Calculated properties

[LDA] As₂Mg₂Y, (11-20) film, about 11 Å thick (on the ordered crystal's own axes): mean density of states in a window of roughly ±0.2 eV centred on EF = 0.437 states/eV per atom
[PBEsol] TiAu2 [I4/mmm]: mean density of states in a window of roughly ±0.2 eV centred on EF = 0.619 states/eV per atom, average band velocity magnitude at EF = 2.036 10⁵ m/s, spin polarization ratio near the Fermi energy = 29.88 %, largest single-site spin moment (m_max) = 0.235 Bohr magnetons
[PBEsol] Au₄InSb₂Sn (100) [I4/mmm], 11.3 Å film (remark: doubtful): mean density of states in a window of roughly ±0.2 eV centred on EF = 0.458 states/eV per atom
[r²SCAN+SOC] Au₂CaIn (101̄0) [P6₃/mmc], 4.1 Å film: mean density of states in a window of roughly ±0.2 eV centred on EF = 0.369 states/eV per atom
[LDA] CaCu₂Ga₄Y (110) [Amm2], 5.3 Å film (remark: doubtful): mean density of states in a window of roughly ±0.2 eV centred on EF = 0.631 states/eV per atom
[PBEsol] Cu₄Pt (110) [I4/mmm], 3.9 Å film (remark: doubtful): mean density of states in a window of roughly ±0.2 eV centred on EF = 0.501 states/eV per atom
[SCAN+rVV10] CoSi₄Ti [R3̄m]: mean density of states in a window of roughly ±0.2 eV centred on EF = 0.290 states/eV per atom
[HSE06] Co₂Mo (001) [Cmcm], 4.1 Å film: mean density of states in a window of roughly ±0.2 eV centred on EF = 0.514 states/eV per atom, spin polarization ratio near the Fermi energy = -10.01 %, largest single-site spin moment (m_max) = 2.007 Bohr magnetons
[HSE06] WRu2Ga [P4/mmm], (110) surface, 4.2 Å film: mean density of states in a window of roughly ±0.2 eV centred on EF = 0.599 states/eV per atom
[r²SCAN+rVV10] Co₆TaTi₅ (010) [Cmmm], 18.8 Å film (remark: doubtful): mean density of states in a window of roughly ±0.2 eV centred on EF = 0.665 states/eV per atom, spin polarization ratio near the Fermi energy = 56.77 %, largest single-site spin moment (m_max) = 1.432 Bohr magnetons
[TM] AuY (100) [Cmcm], 5.5 Å film: mean density of states in a window of roughly ±0.2 eV centred on EF = 0.683 states/eV per atom
[vdW-DF-cx] La₂SbSe (112̄0) [R3̄m], 4.4 Å film (remark: doubtful): mean density of states in a window of roughly ±0.2 eV centred on EF = 0.677 states/eV per atom
[HSE06] PdTi, (010) film, about 11 Å thick (on the ordered crystal's own axes), with Ni for the outermost Pd: mean density of states in a window of roughly ±0.2 eV centred on EF = 0.738 states/eV per atom
[PBEsol] EuHg₃, (0001) film, about 8 Å thick, with Cd for the outermost Eu (remark: doubtful): mean density of states in a window of roughly ±0.2 eV centred on EF = 0.617 states/eV per atom
[LDA] Ag₂Au₂La (100) [I4/mmm], 8.0 Å film (remark: doubtful): mean density of states in a window of roughly ±0.2 eV centred on EF = 0.475 states/eV per atom
[HSE06] MoVC2, (10-10) film, about 10 Å thick, with Si for the outermost C: mean density of states in a window of roughly ±0.2 eV centred on EF = 0.573 states/eV per atom
[PBEsol] Nb3MoRu [Cmcm], (010) surface, 16.1 Å film: mean density of states in a window of roughly ±0.2 eV centred on EF = 0.869 states/eV per atom
[PBEsol] CrW₂ (001) [Cmcm], 8.7 Å film: mean density of states in a window of roughly ±0.2 eV centred on EF = 0.943 states/eV per atom
[HSE06] L10 RhV (110), 15.3 Å film: mean density of states in a window of roughly ±0.2 eV centred on EF = 0.738 states/eV per atom
[r²SCAN] CSiZr₂ [Pmn2₁]: mean density of states in a window of roughly ±0.2 eV centred on EF = 0.318 states/eV per atom
[r²SCAN] Cu₆TaTi₂ (112̄0) [P6/mmm], 10.9 Å film: mean density of states in a window of roughly ±0.2 eV centred on EF = 0.686 states/eV per atom
[HSE06] MnAu4Ag [P4/mmm], (110) surface, 9.5 Å film (remark: not the ground state): mean density of states in a window of roughly ±0.2 eV centred on EF = 0.315 states/eV per atom, spin polarization ratio near the Fermi energy = -4.85 %, largest single-site spin moment (m_max) = 4.620 Bohr magnetons
[PBEsol] HfZrPd4In2 [P-6m2], (11-20) surface, 11.2 Å film: mean density of states in a window of roughly ±0.2 eV centred on EF = 0.732 states/eV per atom
[HSE06] WZnAl2 [I-4m2], (100) surface, 5.5 Å film: mean density of states in a window of roughly ±0.2 eV centred on EF = 0.460 states/eV per atom